3C-SiC in F-43m, No. 216, substitutional Sr impurity at the Si site (Sr_Si), charge +2, 2 unpaired electrons / HSE06 (remark: its small supercell probably lowers the symmetry; from a small supercell, whose images affect the defect strongly) / distance from Sr to C (the 4 nearest C): 2.32 Å / stretching force constant between Sr and C (the 4 nearest C): 7.6 eV/Å²